With HSE06+D3(BJ), we obtain for ordered In2Se2.5S0.5 in Cm (+1.2% axial strain in the [010] direction) a calculated band gap of 1.00 eV.